First-principles data

According to r2SCAN, Rh5ZrSc2B2 (#127) has a nearest-neighbour Rh–B distance of 2.21 Å, a nearest-neighbour Zr–Rh distance of 2.72 Å and a nearest-neighbour Sc–B distance of 2.73 Å.
At the r2SCAN level, AgNaAs2O6 (#15) shows a nearest-neighbour As–O distance of 1.64 Å, a nearest-neighbour Ag–O distance of 2.31 Å and a nearest-neighbour Na–O distance of 2.31 Å.
According to r2SCAN, Ba3BN3 (#123) has a nearest-neighbour B–N distance of 1.35 Å and a nearest-neighbour Ba–N distance of 2.51 Å.
According to r2SCAN, In5Rh (#51) has a nearest-neighbour Rh–In distance of 2.66 Å.